Calculated properties

m-zirconium dioxide, Cd_Zr, q = -1, S = 1/2, approximately C1 symmetry by HSE (remark: this charge is never the stable one) → total cadmium spin population 0.02 electrons, total oxygen spin population 1.01 electrons, total zirconium spin population -0.03 electrons
hexagonal gallium nitride, Mg_Ga-Cd_Ga, charge state -1, total spin 1/2, point group approx. Cs by DD-PBE0 on HSE06 geometries → total cadmium spin population 0.05 electrons, total gallium spin population -0.01 electrons, total magnesium spin population 0.00 electrons, total nitrogen spin population 0.96 electrons